Simulation summary

A neutral N interstitial in YHf₅N₆ in No. 12 (36-atom supercell) was studied in r2SCAN meta-GGA, where its density of states within about 0.4 eV of the Fermi level equals 0.224 states/eV per atom. Within BEEF-vdW, La₅Rh₂Ge in No. 69 is found to have a density of states within about 0.4 eV of the Fermi level of 0.972 states/eV per atom.